DFT results

Within r2SCAN+U, RbV3O6 (P21/m) (remark: the magnetic order is undecided) is found to have a largest atomic moment of 1.38 μB, a magnetisation of 0.31 T and a lead of parallel spins over the best other order of 0.0 meV per magnetic atom. BaSe2Zn (I-42d, No. 122) was studied in HSEsol, where its net magnetic moment equals 0.0 μB per atom.